Simulation summary

hybrid DFT (HSE06) run on V_O–2H complex near the interface of a-HfO₂ on a-InGa₃Zn₂O₈, z = 0.7 Å into amorphous InGa₃Zn₂O₈, with z = 0 at interface 1 (remark: one site in one model; one charge is only metastable; the glass itself may hold the carrier; the passivant doesn't stay bonded at the defect; this method missed its lab check) finished: +2/0 CTL referenced to the VBM of amorphous InGa₃Zn₂O₈ = 3.80 eV
HISS run on N-on-O substitutional defect near the amorphous Al₂O₃/amorphous InGa₃Zn₂O₈ heterointerface, 0.2 Å from interface 1 in a-InGa₃Zn₂O₈, coordinated by 1 Al, 1 Ga and 1 Zn (remark: one site in one model; the glass itself may hold the carrier; a nearby site is lower; a lower state of another sort isn't counted; includes a wider rearrangement of the stack; not converged with the cell's size; an unsure charge correction; its depth differs with its charge; the same calculation in HSE06 missed its lab check) finished: +5/+4 CTL referenced to the VBM of amorphous InGa₃Zn₂O₈ = 0.82 eV